DFT results

Crystal; Case; Theory; (0/3-) thermodynamic transition level above the valence band edge [eV]
bixbyite scandium oxide; Al–vacancy defect pair (AlSc–VSc); PBE0; 2.35